Computed values

At the HSE06+D3 level, SnCl$_{3}$Br in Pmn2$_{1}$ shows a d$_{max}$ from Cl to its first coordination shell of 2.295 angstrom.

At the HSE06+D3 level, BrCl (bromine(I) chloride) in Cmcm (+1% (100) biaxial strain) shows a d$_{max}$ from Cl to its first coordination shell of 2.374 angstrom.

At the r²SCAN level, K$_{2}$HOCl in P2$_{1}$/m (ε_[001] = +1%, uniaxial) shows a d$_{max}$ from Cl to its first coordination shell of 3.644 angstrom and a ⟨ε$_{⊥}$⟩ of -0.260 %.

At the HSE06+D3 level, SiBr$_{2}$Cl in C2/m (at 1.5 GPa) shows a d$_{max}$ from Cl to its first coordination shell of 2.027 angstrom and a relative volume variation of -15.46 %.

According to HSE06+D3, Cl (elemental chlorine) in Cmce (at 8 GPa) has a d$_{max}$ from Cl to its first coordination shell of 1.966 angstrom and a relative volume variation of -36.14 %.

At the r2SCAN+D3(BJ) level, PdSe$_{2}$Br$_{2}$Cl$_{4}$ in P$\bar{1}$ (at 2 GPa) shows a d$_{max}$ from Cl to its first coordination shell of 2.310 angstrom and a relative volume variation of -11.73 %.